compound & symmetry & system & theory & remark & result \\
\hline
GaBa2Si3 & Fmmm, no. 69 & - & DFT-HSE06 & - & near-Fermi-level density of states (DOS, window half-width ≈ 0.4 eV) 0.398 states/eV per atom \\
Ir2Si & Pnma, no. 62 & Si-site Zn (Zn_Si), 1 in 8 & DFT (LDA) & - & near-Fermi-level density of states (DOS, window half-width ≈ 0.4 eV) 0.502 states/eV per atom \\
RbSnTe2S & P-1 & - & PET-MAD-S 1.6 (machine-learned potential) & - & bulk modulus B 12 GPa \\
Pt3SrBa3 & R-3, no. 148 & - & SG4 & doubtful: it includes the strain energy of another functional's geometry & heat of formation -0.53 eV per atom \\
MgPt6Bi & P4/mmm & neutral Bi vacancy, 32-atom cell & DFT-r2SCAN & - & near-Fermi-level density of states (DOS, window half-width ≈ 0.4 eV) 0.668 states/eV per atom \\
TiW2AlC2 & P63/mmc & Si substituting for Al, 1 in 8 & DFT-r2SCAN & - & unit cell dimension a 2.988 Å; c-axis length 18.71 Å; average bond length at the dopant site (12 nearest neighbors) 2.849 Å; atomic volume change ΔΩ/Ω_0 -0.389 % \\
Y5TeSe5(100) slab & C2/m, no. 12 & 12.2 Å film & DFT-PBEsol & - & surface energy per unit area 1.31 J m⁻² \\
MgZn3Si2O8 & Imm2 & neutral Zn vacancy (4-fold site), 28-atom cell, from the pure elements & vdW-DF-cx & doubtful: it includes the strain energy of another functional's geometry & formation energy E_f 5.12 eV \\